HfTi3Pt6 in Amm2 by LDA (remark: doubtful: it includes the strain energy of another functional's geometry) -> ΔEf -0.97 eV atom⁻¹